Computed values

[PET-MAD-S 1.6 (machine-learned potential)] NaAgSc2Te2Se2 (P4/mmm): Debye temperature from elastic constants = 281.2 K
[r²SCAN] ordered InP0.5As0.5 (Pmn21): Debye temperature from elastic constants = 271.7 K